Simulation summary

With r2SCAN+rVV10, we obtain for the reaction O-H* + GeH4 → O-GeH3* + H2 (first ligand exchange) on hydroxylated α-Al₂O₃(0001) (15.3 bridging OH nm⁻²) (1.37 nm² supercell) a highest occupied level of the slab (after the step, with any gaseous product gone, relative to vacuum) of -5.64 eV, a lowest unoccupied level of the slab (after the step, with any gaseous product gone, relative to vacuum) of -0.76 eV and a change in the cell's outward dipole (after the step, with any gaseous product gone, from the surface before the step) of -0.05 e Å.

With RPBE on r2SCAN geometries, we obtain for an iridium dopant on a molybdenum site in hexagonal MoP (P6̄m2, hexagonal) (remark: not checked against measurements) a solution energy (against bulk Ir and bulk Mo) of 1.65 eV.

Calculations on ZnO:Be (8.33 cat%), layered hexagonal structure with the layers fixed flat (lattice-matched in plane to wurtzite (0001), biaxially strained by +3%, one SQS supercell (Zn₄₄Be₄O₄₈)) with r2SCAN+rVV10 yield an effective coordination number of Zn of 3.7, a mean bond length of Zn of 1.957 Å, an effective coordination number of Be of 3.0, a mean bond length of Be of 1.591 Å, an effective coordination number of O of 3.2 and a mean bond length of O of 1.881 Å.

With harmonic transition-state theory on r2SCAN+rVV10//rev-vdW-DF2, we obtain for CH₃CHCH₂* → CH₃CHCH* + H* on Si-terminated CoSi₂(111) with 16.1 Si/nm² preadsorbed (surface cell area 1.12 nm²) (remark: the same calculation in rev-vdW-DF2 missed its lab check on clean surfaces' barriers; the barrier may be too high, as the path starts above the reactants' lowest state) a log10 of the forward rate constant in s⁻¹ (200 °C) of -3.0, a log10 of the forward rate constant in s⁻¹ (300 °C) of 0.0, a log10 of the forward rate constant in s⁻¹ (400 °C) of 2.2, a log10 of the backward rate constant in s⁻¹ (300 °C, per site at unit coverages) of 0.4 and a log10 of the reaction probability per collision from the gas (300 °C) of -5.5.

With LAK on r2SCAN geometries, we obtain for an O atom (bonded to 1 Ga and 3 Zn; 3.42 Å from the defect) at interstitial H (charge -1; as H on metal; nearest metals Ga at 1.6 Å, Zn at 2.2 Å, Ga at 2.5 Å, Zn at 2.9 Å and Zn at 3.0 Å) in amorphous Ga-Zn oxide (Ga:Zn = 1:1) (remark: such values missed their lab check; a learned potential made the glass; usually not the lowest form at this charge) a quadrupole coupling C_Q of ¹⁷O of -3.72 MHz.

With transition-state theory on RPBE with r2SCAN+rVV10's prefactor, we obtain for a single Au adatom on Ru(0001) under 3% of biaxial compression (remark: not checked against measurements; only a scale, as the barrier is under 3 kT) a rate per path of hopping in the easiest direction (100 °C) of 8.5e+10 s⁻¹, a rate per path of hopping in the easiest direction (250 °C) of 1.7e+11 s⁻¹ and a rate per path of hopping in the easiest direction (400 °C) of 2.5e+11 s⁻¹.

With PBEsol ΔSCF on HSE06 geometries, we obtain for a Ge atom (bonded to 1 F at 1.76 Å, 2 Si at 2.37 to 2.44 Å and 1 Ge at 2.47 Å; bonded to the added F; 1.5 Å into the Si0.25Ge0.75 from the interface) at a Ge dangling bond (backed by two Si and one Ge) with added F (charge 0; 0.6 Å into the Si0.25Ge0.75 from the interface) in a stack of unstrained Si₀.₂₅Ge₀.₇₅(001) with an overlayer of SiO₂ (remark: atoms' shifts narrowly missed their lab check; one small model of the interface; the alloy is an ordered stand-in) a core-level Ge 2p binding-energy shift (relative to the mean line inside the Si0.25Ge0.75 without the defect) of 0.40 eV, an initial-state part of the Ge 2p shift (relative to the mean line inside the Si0.25Ge0.75 without the defect) of 0.05 eV and a final-state (screening) part of the Ge 2p shift (relative to the mean line inside the Si0.25Ge0.75 without the defect) of 0.35 eV.

Calculations on a single Hf adatom on Si(100)-(2×1), with one Cl on each dimer atom with rev-vdW-DF2 (remark: the same calculation in r2SCAN+rVV10 missed its lab check on barriers; the adatom is only metastable, as it can enter the surface; the adatom is metastable, as it's lower once it enters or rearranges the surface; it may sink or react before it hops; it lies within the top layers, so is no ordinary adatom; probably depends on the cell's size; assumes that the spin changes freely along the path) yield a hopping diffusion barrier in the easiest direction of 0.382 eV.